First-principles data

Yttrium at the silicon position (Y_Si) in β-Si3N4 [P63/m] (charge -2, spin 1/2, about Cs symmetry, nucleus: Si with 4 N at 1.62 to 1.76 Å, 3.07 Å from the atom with the most spin, mean of 2 alike) was studied in PBEsol on HSE06 geometries (remark: this charge is never the stable one; the isotropic part lacks core polarization), where its Si-29 contact hyperfine constant equals -60.3 MHz and its A_dip(²⁹Si) (A∥ = A_iso + 2A_dip) equals -2.36 MHz.

Within hybrid DFT (HSE06), manganese at an interstitial site (Mn_i) in diamond cubic Si (charge +1, spin 2, about C3v symmetry, nucleus: Si with 4 Si at 2.35 to 2.36 Å, 4.75 Å from the atom with the most spin) (remark: the isotropic part lacks core polarization) is found to have a Si-29 contact hyperfine constant of 2.95 MHz and an A_dip(²⁹Si) (A∥ = A_iso + 2A_dip) of -0.32 MHz.

Zinc at the silicon position (Zn_Si) in 4H-SiC (4H polytype, charge +1, spin 3/2, on the hexagonal site of Si, about C3v symmetry, nucleus: Si with 4 C at 1.87 to 1.89 Å, 1.87 Å from the atom with the most spin, mean of 3 alike) was studied in hybrid DFT (HSE06) (remark: the isotropic part lacks core polarization), where its Si-29 contact hyperfine constant equals 7.69 MHz and its A_dip(²⁹Si) (A∥ = A_iso + 2A_dip) equals -0.53 MHz.

Within r2SCAN on HSE06 geometries, a vacant silicon site complexed with lithium at an interstitial site (Va_Si–Li_i) in quartz (SiO2) [P3221] (charge -2, spin 1/2, about C1 symmetry, nucleus: Si with 4 O at 1.61 to 1.62 Å, 4.21 Å from the atom with the most spin) (remark: HSE06, which gave the structure, may spread the hole too far; the isotropic part lacks core polarization) is found to have a Si-29 contact hyperfine constant of -3.77 MHz and an A_dip(²⁹Si) (A∥ = A_iso + 2A_dip) of -0.54 MHz.